Simulation summary

r²SCAN+rVV10 gives a C atom (in a molecule with no bond to the surface; bonded to 2 H, C and S) of intact adsorbed HexSH on hydroxylated α-Al<sub>2</sub>O<sub>3</sub>(0001) slab carrying 15.3 bridging OH groups per square nanometer of surface (surface concentration Γ = 0.73 nm⁻²) a r(C-H) of 1.09 Å, a bonded C–C distance of 1.53 Å, a r(C-S) of 1.83 Å and a height h above the top non-H atom of the adsorbate-free slab of 3.2 Å. r²SCAN+rVV10 gives a C atom (in C6H15O3Si; bonded to 3 H and C; one of 3 alike) of reacted Si(OEt)4 (split into C6H15O3Si (on Hf and O) and C2H5O (on Hf)) on clean monoclinic HfO<sub>2</sub>(001) surface (surface concentration Γ = 0.95 nm⁻²) (remark: the surface is metastable, as it has a lower form; other products may be lower) a r(C-H) of 1.09 Å, a bonded C–C distance of 1.51 Å and a height h above the top non-H atom of the adsorbate-free slab of 2.9 Å.